At the r2SCAN+U level, NbMo₃₁O₄₈ [R3] shows a magnetic moment of 0.01 μB per atom.
According to r2SCAN+rVV10, AgAsS [Pnma] has a magnetic moment of 0.00 μB per atom.